Calculated properties

When a Ga dangling bond with two As and one O back-bond near the Al2O3/cation-terminated In0.5Ga0.5As(001) interface (0.4 Å beneath interface 1 in In0.5Ga0.5As, upper cation-terminated (001) In0.5Ga0.5As–Al2O3 interface) is calculated with DFT (r2SCAN) (remark: one site in one model; one charge is only metastable; the same calculation in HSE06 failed its lab check on Si and SiC), the defect transition level (+1/0) above E_V of In0.5Ga0.5As is 0.56 eV and the defect transition level (0/-1) above E_V of In0.5Ga0.5As is 0.73 eV.